First-principles data

Cl7SSb3 (Cm) by r²SCAN+rVV10 → energy above the hull (EAH) 60 meV per atom, cohesive energy (E_coh) 2.80 eV/atom, density 3.22 g/cm³, SOC-corrected formation energy -0.917 eV/atom
epsilon-gallium monotelluride (P-6m2) by r²SCAN+rVV10 → smallest gallium–gallium separation d_min 2.43 Å, shortest Ga–Te bond length 2.67 Å
InPd2Sc6 (Immm) by DFT-r2SCAN → ωp 1.46 eV, Fermi-surface rms average of vF 1.54 ×10⁵ m/s, interconnect figure of merit ρλ 39.7 ×10⁻¹⁶ Ω m², lowest plasma frequency ωp 1.30 eV, ωp,max 1.65 eV, resistivity × MFP along the best axis 31.8 ×10⁻¹⁶ Ω m²
CeF8Li2Sr (I-4) by DFT-r2SCAN → 11 component of the elastic stiffness tensor in Voigt notation 94.5 GPa, 12 component of the elastic stiffness tensor in Voigt notation 48.5 GPa, 13 component of the elastic stiffness tensor in Voigt notation 53.7 GPa, 33 component of the elastic stiffness tensor in Voigt notation 127 GPa, 44 component of the elastic stiffness tensor in Voigt notation 28.7 GPa, 66 component of the elastic stiffness tensor in Voigt notation 23.1 GPa
Br8PbPuRb2 (P2/m) by r²SCAN+U → main component Vzz of the EFG tensor at Rb -3.58 ×10²¹ V/m², EFG asymmetry parameter η at the Rb site 0.38, absolute value of the nuclear quadrupole coupling constant of rubidium 11.6 MHz, highest nuclear quadrupole resonance frequency of rubidium 5.92 MHz, main component Vzz of the EFG tensor at Pb -37.0 ×10²¹ V/m², EFG asymmetry parameter η at the Pb site 0.24
CdCu2Se2SnTe2 (Fmm2) by DFT-HSE06 → computed band gap 0.5 eV
AuCsSe3Sn (C2/m) by r²SCAN+rVV10 → shortest Au–Se bond length 2.42 Å, shortest Sn–Se bond length 2.52 Å, shortest Cs–Au bond length 3.69 Å
PtTe (R-3m) by r²SCAN+rVV10 → main component Vzz of the EFG tensor at Te -10.0 ×10²¹ V/m², EFG asymmetry parameter η at the Te site 0.00
La2NiGa (P21/m) by DFT-r2SCAN → E_f -0.4 eV/atom
Al3Mo12Si (Pmmm) by DFT-r2SCAN → 44 component of the elastic stiffness tensor in Voigt notation 116 GPa, 55 component of the elastic stiffness tensor in Voigt notation 115 GPa, 66 component of the elastic stiffness tensor in Voigt notation 115 GPa
Al3Pt4Y2 (Cmce) by DFT-r2SCAN → atomic volume 18 Å³/atom
MnTi5 (P4/mmm) by DFT-r2SCAN → imaginary part of the interband dielectric function at 3 eV 21, imaginary part of the interband dielectric function at 5 eV 7.4